First-principles data

rhombohedral YOF [R-3m, #166], Cr in an interstitial position
functional: r2SCAN
nearest-neighbour Cr–O distance, charge state -1: 2.17 angstrom

wurtzite BeO [P63mc], interstitial Cr
functional: HSE06
remark: the guest may have taken a host atom's site
nearest-neighbour Cr–O distance, charge state -1: 1.93 angstrom
nearest-neighbour Cr–O distance, charge state -2: 1.88 angstrom